half-Heusler GeIrNb; r2SCAN+SOC (remark: doubtful: it includes the strain energy of another functional's geometry); heat of formation -0.7 eV per atom
Co2Mo3Pt2Ta (space group Fmm2); GGA-PBEsol; heat of formation -0.2 eV per atom
Ge4Hf3Ni4 (space group Immm); GGA-PBEsol; heat of formation -0.7 eV per atom
In2B2N3As (space group P3m1); HSE06 (remark: doubtful: it includes the strain energy of another functional's geometry); heat of formation 0.2 eV per atom
CoGaU (space group P-62m); r²SCAN (remark: doubtful); heat of formation -0.3 eV per atom
BaLaPSe (space group R3m); HSE06; heat of formation -1.9 eV per atom
ordered Ba0.5Sr0.5Mn2O3 (space group C2/m); GGA-PBEsol; heat of formation -1.6 eV per atom
epsilon-tetramanganese nitride; HSE06; heat of formation 0.0 eV per atom [experimental value: formation enthalpy = -30.5 kcal/mol (ε, 298 K)]
CCo2In2Y2 (space group C2/m); GGA-PBEsol; heat of formation -0.4 eV per atom
PtS10W4 (space group C2/m); optB88-vdW (remark: doubtful: it includes the strain energy of another functional's geometry); heat of formation -0.8 eV per atom
Cl8KNa2Pb2 (space group P-1); PET-MAD-S 1.6 (machine-learned potential); heat of formation -1.6 eV per atom
Co2Hf3Li3 (space group P-62m); HSE06 (remark: doubtful: it includes the strain energy of another functional's geometry); heat of formation 0.1 eV per atom
ordered In0.5Al0.5Sb (space group Cm); GGA-PBEsol; heat of formation 0.0 eV per atom
PbS2Se2W (space group P-3m1); PET-OMat-S (machine-learned potential) (remark: doubtful: it includes the strain energy of another functional's geometry); heat of formation 0.0 eV per atom
As4Br2O6Sr (space group I4/mmm); LDA (remark: doubtful: it includes the strain energy of another functional's geometry); heat of formation -1.4 eV per atom
BCCoSc (space group Pm), Pm ordering, 100% unlike pairs; AM05 (remark: doubtful: it includes the strain energy of another functional's geometry); heat of formation -0.3 eV per atom
AlMn6Pt (space group Pm-3); LDA (remark: doubtful: it includes the strain energy of another functional's geometry); heat of formation 0.6 eV per atom
O3TiV (space group Pm-3m); SCAN (remark: not the ground state; doubtful: it includes the strain energy of another functional's geometry); heat of formation -2.3 eV per atom
Ag2Cl6NaY (space group R3); MACE-MPA-0 (machine-learned potential); heat of formation -1.6 eV per atom
Mo5Ru (space group C2/m); r2SCAN+rVV10 (remark: doubtful: it includes the strain energy of another functional's geometry); heat of formation 0.3 eV per atom
C3Hf3Mo2N2 (space group I4/mmm); N12; heat of formation -0.9 eV per atom
MoNb2Se8 (space group C2/m); WC (remark: doubtful: it includes the strain energy of another functional's geometry); heat of formation -0.2 eV per atom
CuLuSSe (space group C2/m); PET-OMAD-S (machine-learned potential); heat of formation -1.2 eV per atom
Ag2Al2S5Zn (space group Cm); r²SCAN; heat of formation -0.9 eV per atom